Calculations on an O atom (bonded to 4 Zn; 3.72 Å from the defect) at an O vacancy holding one H (charge +1; as H on metal; the missing O was bonded to 2 Ga and 1 Zn; nearest metals Ga at 1.8 Å, Ga at 1.8 Å, Zn at 2.6 Å, Zn at 3.2 Å and Ga at 3.4 Å) in amorphous In-Ga-Zn oxide (In:Ga:Zn = 1:3:6) with r²SCAN (remark: not checked against measurements; a learned potential made the glass; without the cell's charged background, about 0.2 eV higher per unit of positive charge; with the core hole its sign may differ) yield an O 1s binding energy shift in the initial-state approximation, relative to the O mean in the pristine film of 0.32 eV and an O 1s binding energy shift in the initial-state approximation, relative to the same atom without the defect of 0.15 eV. Calculations on an O atom (bonded to 3 Ga; to 2 Ga and 1 Zn without the defect; 3.74 Å from the defect) at an O vacancy (charge +2; the missing O was bonded to 2 Ga and 1 Zn; nearest metals Ga at 2.3 Å, Ga at 2.5 Å, Ga at 2.6 Å, Zn at 3.1 Å and Ga at 3.4 Å) in amorphous gallium zinc oxide with an atomic Ga:Zn ratio of 2:1 with r²SCAN (remark: not checked against measurements; a learned potential made the glass; without the cell's charged background, about 0.2 eV higher per unit of positive charge; with the core hole its sign may differ) yield an O 1s binding energy shift in the initial-state approximation, relative to the O mean in the pristine film of -0.07 eV and an O 1s binding energy shift in the initial-state approximation, relative to the same atom without the defect of 0.11 eV.